When PtHfSi2 (Pmc21) (-3.6% biaxial strain in the (010) plane) is calculated with PBE, the density of states within about 0.2 eV of the Fermi level is 0.443 states/eV per atom, the energy relative to the unstrained cell is 24.25 meV/atom and the mean in-plane stress, positive in tension is -6.931 GPa.

We ran PBE on InBPAs (R3m) and found that its density of states within about 0.2 eV of the Fermi level is 0.228 states/eV per atom and its mean Fermi velocity is 4.032 10⁵ m/s.

When Mo2WTaC4 (P-6m2) (-3% uniaxial strain along [1-100]) is calculated with AM05, the density of states within about 0.2 eV of the Fermi level is 0.301 states/eV per atom.

When Os2ZrMgC4 (P4mm) is calculated with PBE, the density of states within about 0.2 eV of the Fermi level is 0.511 states/eV per atom.

When cubic perovskite TaSrO3 (Pm-3m) is calculated with PBE (remark: doubtful), the density of states within about 0.2 eV of the Fermi level is 0.228 states/eV per atom.

When Al2Hf3Ba3 (P-4m2) (at 3 GPa) is calculated with SCAN, the density of states within about 0.2 eV of the Fermi level is 1.118 states/eV per atom.

When LaPb3 (Pm-3m) (on the lattice of LaSn3) is calculated with r²SCAN+D3(BJ) (remark: doubtful: the k-mesh, or the interpolation on it, may be too coarse), the density of states within about 0.2 eV of the Fermi level is 0.608 states/eV per atom and the mean Fermi velocity is 5.756 10⁵ m/s.

When Zr3CN (R-3) (-1.6% uniaxial strain along [0001]) is calculated with PBEsol, the density of states within about 0.2 eV of the Fermi level is 0.731 states/eV per atom, the energy relative to the unstrained cell is 3.400 meV/atom and the uniaxial stress, positive in tension is -4.668 GPa.